Calculated properties

Q: What does PBE give for triclinic YW6P4Cl4 (P-1) (-2.4% uniaxial deformation along [010])?
A: The atomic volume is 19 A^3/atom.

Q: What does WC give for trigonal gold zinc tin oxide (Au2ZnSnO4) (P-3m1)?
A: The atomic volume is 14 A^3/atom.